Simulation summary

When an antiparallel MgCl2/HfS2 heterobilayer with AbC BaC stacking (MgCl2 on top) (site order bottom to top, uppercase = anion, coherently strained layers) is calculated with HSE06 on r2SCAN+rVV10 geometries (remark: not checked against measurements), the VB edge position at Γ relative to E_vac on the upper side is -6.952 eV, the wavefunction weight on layer 1 from the bottom at the valence band edge Ev is 100 %, the wavefunction weight on layer 2 from the bottom at the valence band edge Ev is 0.00 %, the CBM energy at the M point referenced to the top-surface vacuum level is -4.881 eV, the layer-resolved CBM weight (layer 1, numbered bottom to top) is 100 % and the layer-resolved CBM weight (layer 2, numbered bottom to top) is 0.00 %. We ran r2SCAN+rVV10 on an AP-stacked CdI2-type ZnBr2-on-PtSe2 bilayer in the AbC AcB registry (site order bottom to top, uppercase = anion, coherently strained layers) (remark: not checked against measurements) and found that its VB maximum position w.r.t. the vacuum above the slab (at 0.10 of the Γ→K segment) is -5.784 eV, its wavefunction weight on layer 1 from the bottom at the valence band edge Ev is 100 %, its wavefunction weight on layer 2 from the bottom at the valence band edge Ev is 0.00 %, its EC − E_vac (vacuum above, CBM at k = Γ + 0.44(M − Γ)) is -4.178 eV, its layer-resolved CBM weight (layer 1, numbered bottom to top) is 98 % and its layer-resolved CBM weight (layer 2, numbered bottom to top) is 2 %. When a vdW bilayer of Ga2Te3 with α-In2Se3-type layers stacked AcBbA BcCaB and their four-coordinate sides in contact (stacking sequence read from the bottom up, capital letters denote anions) is calculated with rev-vdW-DF2 (remark: not checked against measurements; rough, as the gap is nearly or fully closed; a layer's own planes slip at some shifts, so it may keep its form only by symmetry), the Ev vs. top-surface vacuum level is -5.261 eV and the E_CBM − E_vac (top side) is -5.189 eV. When a bilayer of GaSe-type GaInTe2 (Te-Ga-In-Te from the bottom) in AbbA CbbC stacking (sites lettered from the bottom, anions in capitals) is calculated with rev-vdW-DF2 with spin-orbit coupling (remark: not checked against measurements), the VB maximum position w.r.t. the vacuum above the slab (at 0.12 of the Γ→K segment) is -5.094 eV, the wavefunction weight on layer 1 from the bottom at the valence band edge Ev is 40 %, the wavefunction weight on layer 2 from the bottom at the valence band edge Ev is 60 %, the conduction band edge at Γ with respect to the vacuum level above the slab is -4.454 eV, the layer-resolved CBM weight (layer 1, numbered bottom to top) is 51 % and the layer-resolved CBM weight (layer 2, numbered bottom to top) is 49 %. We ran DFT (LDA) on an antiparallel CdCl2/GaSe heterobilayer with AbbA BaC stacking (CdCl2 on top) (site order bottom to top, uppercase = anion, coherently strained layers) (remark: not checked against measurements) and found that its Ev vs. top-surface vacuum level is -5.918 eV and its E_CBM − E_vac (top side) is -4.116 eV. We ran rev-vdW-DF2 with spin-orbit coupling on a bilayer of GaSe-type Ga2SSe (S-Ga-Ga-Se from the bottom) on PtSe2 in AbC AccA stacking (site order bottom to top, uppercase = anion, coherently strained layers) (remark: not checked against measurements) and found that its VB maximum position w.r.t. the vacuum above the slab (at 0.21 of the Γ→K segment) is -5.227 eV, its wavefunction weight on layer 1 from the bottom at the valence band edge Ev is 84 %, its wavefunction weight on layer 2 from the bottom at the valence band edge Ev is 16 %, its EC − E_vac (vacuum above, CBM at k = Γ + 0.48(M − Γ)) is -4.115 eV, its layer-resolved CBM weight (layer 1, numbered bottom to top) is 94 % and its layer-resolved CBM weight (layer 2, numbered bottom to top) is 6 %. When monolayer PtS2 on a polar monolayer of α-In2Se3-type Ga2Te3 (2×2 on √3×√3 cells, rotated by 30°, the polar layer strained to fit, the polar layer's dipole away from PtS2, which lies on its sixfold side) is calculated with HSE06 on r2SCAN+rVV10 geometries (remark: not checked against measurements), the valence band maximum relative to the vacuum above (at 0.47 of the way from Γ to K in the supercell's folded zone) is -5.619 eV, the wavefunction weight on layer 1 from the bottom at the valence band edge Ev is 100 %, the wavefunction weight on layer 2 from the bottom at the valence band edge Ev is 0.00 %, the E_CBM relative to the upper vacuum level, at M in the supercell's folded zone is -4.937 eV, the layer-resolved CBM weight (layer 1, numbered bottom to top) is 93 % and the layer-resolved CBM weight (layer 2, numbered bottom to top) is 7 %. We ran DFT (LDA) on a monolayer of Al2SSe2 adopting the α-In2Se3 structure, layer sequence Se–Al–S–Al–Se from top to bottom (optimized from a polar initial structure, lower metal tetrahedrally and upper metal octahedrally coordinated) (remark: not checked against measurements) and found that its Ev vs. top-surface vacuum level is -6.609 eV and its E_CBM − E_vac (top side) is -5.117 eV. We ran HSE06 on r2SCAN+rVV10 geometries on an antiparallel bilayer of CdI2-type PbBr2 in AbC AcB stacking (sites lettered from the bottom, anions in capitals) (remark: not checked against measurements) and found that its VBM at K relative to the vacuum level above is -7.599 eV, its wavefunction weight on layer 1 from the bottom at the valence band edge Ev is 3 %, its wavefunction weight on layer 2 from the bottom at the valence band edge Ev is 97 %, its conduction band edge at Γ with respect to the vacuum level above the slab is -4.008 eV, its layer-resolved CBM weight (layer 1, numbered bottom to top) is 64 % and its layer-resolved CBM weight (layer 2, numbered bottom to top) is 36 %. When an AP-stacked heterobilayer of GaSe-structured AlS over HfS2 with the AbC AccA stacking sequence (site order bottom to top, uppercase = anion, coherently strained layers) is calculated with rev-vdW-DF2 with spin-orbit coupling (remark: not checked against measurements), the VB maximum position w.r.t. the vacuum above the slab (at 0.27 of the Γ→K segment) is -6.294 eV, the wavefunction weight on layer 1 from the bottom at the valence band edge Ev is 18 %, the wavefunction weight on layer 2 from the bottom at the valence band edge Ev is 82 %, the CBM energy at the M point referenced to the top-surface vacuum level is -5.345 eV, the layer-resolved CBM weight (layer 1, numbered bottom to top) is 99 % and the layer-resolved CBM weight (layer 2, numbered bottom to top) is 1 %. When a bilayer of H-MoSeTe (Se-Mo-Te from the bottom) in AbA BaB stacking (stacking sequence read from the bottom up, capital letters denote anions) is calculated with rev-vdW-DF2 with spin-orbit coupling (remark: not checked against measurements), the VBM at K relative to the vacuum level above is -4.327 eV, the wavefunction weight on layer 1 from the bottom at the valence band edge Ev is 98 %, the wavefunction weight on layer 2 from the bottom at the valence band edge Ev is 2 %, the energy of the conduction band bottom at 0.58 of the Γ-to-K line with the top-side vacuum level set to zero is -3.654 eV, the layer-resolved CBM weight (layer 1, numbered bottom to top) is 12 % and the layer-resolved CBM weight (layer 2, numbered bottom to top) is 88 %. We ran optB86b-vdW on a bilayer of BiTeBr (Te-Bi-Br from the bottom) in AbC BaC stacking (stacking sequence read from the bottom up, capital letters denote anions) (remark: not checked against measurements) and found that its Ev vs. top-surface vacuum level is -6.627 eV and its E_CBM − E_vac (top side) is -5.614 eV. When the AbC AbC-stacked ZrSSe/PtSe2 heterobilayer with ZrSSe on top, ordered S-Zr-Se from the bottom (site order bottom to top, uppercase = anion, coherently strained layers) is calculated with optB86b-vdW (remark: not checked against measurements), the Ev vs. top-surface vacuum level is -5.780 eV and the E_CBM − E_vac (top side) is -5.356 eV. When an AbbA–CbbC-stacked antiparallel homobilayer of GaSe-type AlSe (stacking sequence read from the bottom up, capital letters denote anions) is calculated with optB86b-vdW (remark: not checked against measurements), the Ev vs. top-surface vacuum level is -5.748 eV and the E_CBM − E_vac (top side) is -4.029 eV. We ran DFT (LDA) on an SnS-type monolayer of SiTe (relaxed from a polar start) (remark: not checked against measurements; another form is lower than the polar one) and found that its Ev vs. top-surface vacuum level is -3.726 eV and its E_CBM − E_vac (top side) is -3.553 eV.